According to PBE, Ga<sub>2</sub>AlN<sub>2</sub>P [#156] ((0001) plane strained biaxially by +1.5%) has a theoretical band gap of 0.00 eV.
According to PBE0@PBE, Mg<sub>2</sub>Zn<sub>2</sub>SSe<sub>3</sub> [#156] has a theoretical smallest direct gap of 3.650 eV.
At the LDA level, KMgBi [#129] shows a lowest optical phonon at the zone centre (negative if imaginary) of 55.80 cm⁻¹.
At the PBE+D3(BJ) level, HfPI [#156] shows an energy of formation of -0.91 eV/atom.
At the HSE06@PBE level, zinc-blende aluminium phosphide (-3% (110) biaxial strain, out-of-plane dimension fixed) shows a theoretical band gap of 2.01 eV. When unstrained AlP (zincblende, F-43m) is measured, the band gap is 2.45 eV (298 K, indirect).
At the PET-OMAD-S (machine-learned potential) level, K<sub>4</sub>ZnBiAs [#160] (remark: without LO-TO splitting) shows a top optical phonon of 301 cm-1.
At the revPBE level, V<sub>2</sub>TiC<sub>3</sub> [#164] shows a density of states within about 0.2 eV of the Fermi level of 0.449 states/eV per atom.
At the HSE06 level, PZT 50/50 [#160] (remark: doubtful: the step to a band edge, which was taken from another method's bands, may not hold here) shows a theoretical smallest direct gap of 4.242 eV.
According to PBEsol, HfSnN<sub>2</sub>F<sub>2</sub> [#115] has a static permittivity of 33.3.
At the PBE level, HgZn<sub>2</sub>PBi [#99] (remark: doubtful: it includes the strain energy of another functional's geometry) shows an energy of formation of 0.10 eV/atom.
According to EAM (force field), TiWAl6 [P4/mmm] (-2.4% biaxial strain in the (001) plane, other dimensions held) (remark: doubtful: it relaxed to a cell whose proportions differ from the given one's by over 8%) has an energy relative to the unstrained cell of 13.77 meV/atom and a mean in-plane stress, positive in tension of -6.016 GPa.
According to PBE, MgCd<sub>2</sub>STe<sub>2</sub> [#44] (+3% (100) biaxial strain, out-of-plane dimension fixed) has a mean distance to the nearest neighbour of 2.742 Å, a shortest distance from Mg to its first shell of neighbours of 2.567 Å and a longest distance from Mg to its first shell of neighbours of 2.863 Å.
At the PBE level, NdNi₂Ga [Pnma] shows an energy of formation of -0.47 eV/atom.
According to PBE, aluminium niobate [#65] ((010) plane strained biaxially by +2.4%) has a lowest optical phonon at the zone centre (negative if imaginary) of -98.03 cm⁻¹, a mean electronic relative permittivity of 5.248 and a long-wavelength refractive index (mean over directions) of 2.291.
At the PBE level, Mn2Fe3Ni5 [P2/m] shows a density of states within about 0.2 eV of the Fermi level of 0.747 states/eV per atom, a spin polarisation near the Fermi level of -35.34 % and a largest spin moment on one atom of 3.310 μB.
At the GFN1-xTB (tight binding) level, GeSi<sub>7</sub> [#160] ((0001) plane strained biaxially by -4.5%) shows an energy relative to the unstrained cell of 54.65 meV/atom and a mean in-plane stress, positive in tension of -9.241 GPa.